crystal  case  functional  remark  harmonic wavenumber [1/cm]
hydroxylated (101) face of α-cristobalite SiO2 with 4.9 OH nm⁻² present as single silanols  band of the Si-O stretch of OH bonded to Hf and Si (one mode per cell) at the reacting site after the step O-HfCl3* + iPrOH → O-HfCl2(OiPr)* + HCl (earlier: HfCl4 binds at O-H and loses Cl as HCl), A_cell = 1.6 nm²  r2SCAN+rVV10  such values missed their lab check in r2SCAN+rVV10; the product may have lower forms  843